DFT results

alpha-Al$_2$O$_3$, native oxygen interstitial (O$_{\mathrm{i}}$), charge -1, spin 1/2, about C2 symmetry, nucleus: Al with 7 O at 1.85 to 2.14 Å, 1.85 Å from the atom with the most spin, mean of 2 alike / HSE06 (remark: this charge is never the stable one; the isotropic part lacks core polarization) / ²⁷Al principal hyperfine constant A$_{ii}$ (smallest in magnitude) -31.2 MHz / ²⁷Al principal hyperfine constant A$_{ii}$ (middle in magnitude) -33.0 MHz / principal ²⁷Al hyperfine coupling of largest magnitude -34.4 MHz
AlN, antisite aluminum on the nitrogen sublattice (AlN), charge 0, spin 1, about C3v symmetry, nucleus: Al with 3 N at 1.86 to 1.87 Å and 1 Al at 2.32 Å, 2.32 Å from the atom with the most spin, mean of 3 alike / HSE06 (remark: the isotropic part lacks core polarization) / ²⁷Al principal hyperfine constant A$_{ii}$ (smallest in magnitude) 100 MHz / ²⁷Al principal hyperfine constant A$_{ii}$ (middle in magnitude) 100 MHz / principal ²⁷Al hyperfine coupling of largest magnitude 142 MHz
N$_2$OSi$_2$ (space group Cmc2$_1$), hydrogen–aluminum complex (H$_{\mathrm{i}}$–Al$_{\mathrm{Si}}$), charge +1, spin 1/2, about C1 symmetry, nucleus: Al with 1 O at 1.68 Å and 3 N at 1.78 to 1.93 Å, part of the defect, 1.88 Å from the atom with the most spin / HSE06 (remark: the isotropic part lacks core polarization) / ²⁷Al principal hyperfine constant A$_{ii}$ (smallest in magnitude) -22.0 MHz / ²⁷Al principal hyperfine constant A$_{ii}$ (middle in magnitude) -23.4 MHz / principal ²⁷Al hyperfine coupling of largest magnitude -23.9 MHz
4H-CSi, vacancy–aluminum complex (VC–AlSi), 4H polytype, charge -2, spin 1/2, on the hexagonal site of Si and the quasi-cubic site of C, about Cs symmetry, nucleus: Al with 3 C at 2.05 to 2.11 Å and 1 Si at 2.64 Å, part of the defect, 2.74 Å from the atom with the most spin / HSE06 (remark: the isotropic part lacks core polarization) / ²⁷Al principal hyperfine constant A$_{ii}$ (smallest in magnitude) -11.7 MHz / ²⁷Al principal hyperfine constant A$_{ii}$ (middle in magnitude) -22.8 MHz / principal ²⁷Al hyperfine coupling of largest magnitude -27.8 MHz
Si, sulfur–aluminum complex (SSi–AlSi), charge 0, spin 1/2, about Cs symmetry, nucleus: Al with 3 Si at 2.41 to 2.42 Å and 1 S at 2.43 Å, part of the defect, 4.07 Å from the atom with the most spin / HSE06 (remark: the isotropic part lacks core polarization) / ²⁷Al principal hyperfine constant A$_{ii}$ (smallest in magnitude) -0.56 MHz / ²⁷Al principal hyperfine constant A$_{ii}$ (middle in magnitude) -0.84 MHz / principal ²⁷Al hyperfine coupling of largest magnitude 2.35 MHz
OZn, vacancy–aluminum complex (VZn–AlZn), charge +1, spin 1, about Cs symmetry, nucleus: Al with 4 O at 1.73 to 1.81 Å, part of the defect, 4.8 Å from the atom with the most spin / HSE06 (remark: the isotropic part lacks core polarization) / ²⁷Al principal hyperfine constant A$_{ii}$ (smallest in magnitude) 0.06 MHz / ²⁷Al principal hyperfine constant A$_{ii}$ (middle in magnitude) -0.37 MHz / principal ²⁷Al hyperfine coupling of largest magnitude -0.37 MHz